Computed values

compound	functional	remark	result
a-In–Ge–Se (6 at.% In, 23 at.% Ge and 71 at.% Se)	r²SCAN with HSE06's shift	a learned potential made the glass	n at 1550 nm 2.502
amorphous Ta48Ti26W26 oxide	r2SCAN meta-GGA	a learned potential made the glass	static relative permittivity ε$_r$ 18.4
a-ZnSnHfO$_x$ (Zn:Sn:Hf = 80:12:8)	r²SCAN+rVV10	a learned potential made the glass	ρ 6.228 g/cc; Young's modulus E 102 GPa; cation coordination number (mean) 4.50; mean nearest-neighbour bond distance 2.008 Å; formation energy per atom -1.83 eV atom⁻¹
amorphous Ge27In15Te58	r²SCAN with HSE06's shift	a learned potential made the glass	n at 1550 nm 4.283
amorphous Sb30Se41S29	r2SCAN meta-GGA	a learned potential made the glass	static relative permittivity ε$_r$ 20.3
a-Hf-Si-Al-O-N (cation ratio Hf:Si:Al = 58:30:12, N/(N+O) = 0.43)	r2SCAN meta-GGA	a learned potential made the glass	static relative permittivity ε$_r$ 15.7
a-In–Ge–Se (8 at.% In, 20 at.% Ge and 72 at.% Se)	r2SCAN meta-GGA	a learned potential made the glass	static relative permittivity ε$_r$ 9.85
amorphous Si60Al40 oxide	r2SCAN meta-GGA	a learned potential made the glass	calculated energy gap including band tails 4.64 eV
amorphous Ge16S61Se23	r2SCAN meta-GGA	a learned potential made the glass	static relative permittivity ε$_r$ 5.85
a-Ge–Si–Te (50 at.% Ge, 11 at.% Si and 39 at.% Te)	r²SCAN with HSE06's shift	a learned potential made the glass; this method failed a lab check: Tauc gap, between like materials	calculated Tauc gap energy E$_T$ 0.422 eV
a-Si$_{0.217}$B$_{0.59}$C$_{0.193}$:H (17 at.% H, mass density 1.909 g cm⁻³)	r²SCAN+rVV10	a learned potential made the glass	Young's modulus E 126 GPa; mean coordination number ⟨r⟩ 4.67; mean nearest-neighbour bond distance 1.851 Å; formation energy per atom 0.232 eV atom⁻¹; pressure -3.5 GPa
a-Ag–As–Se (15 at.% Ag, 31 at.% As and 54 at.% Se)	r²SCAN+rVV10	a learned potential made the glass	ρ 5.229 g/cc; Young's modulus E 23.3 GPa; mean coordination number ⟨r⟩ 3.13; mean nearest-neighbour bond distance 2.548 Å; formation energy per atom -0.0328 eV atom⁻¹
amorphous Sn46In24Ge22Al8 oxide	r²SCAN with HSE06's shift	a learned potential made the glass	calculated Tauc gap energy E$_T$ 2.60 eV; n at 633 nm 1.977
a-Ge–Se–S (31 at.% Ge, 48 at.% Se and 21 at.% S)	r²SCAN+rVV10	a learned potential made the glass	ρ 3.644 g/cc; Young's modulus E 14.9 GPa; mean coordination number ⟨r⟩ 2.62; mean nearest-neighbour bond distance 2.331 Å; formation energy per atom -0.209 eV atom⁻¹
amorphous Hf60Al20Zr14Si6 oxynitride with 49% N	r²SCAN with HSE06's shift	a learned potential made the glass	calculated Tauc gap energy E$_T$ 3.22 eV; n at 633 nm 2.376
a-AlZrLaO$_x$ (Al:Zr:La = 48:35:17)	r2SCAN meta-GGA	a learned potential made the glass	static relative permittivity ε$_r$ 17.4